r2SCAN meta-GGA predicts that Zn$_{3}$Pd in I4/mmm, No. 139 has a calculated energy gap of 0.00 eV. HSE06 hybrid DFT predicts that TaKSe$_{3}$ in R3m, No. 160 has a calculated energy gap of 0.84 eV.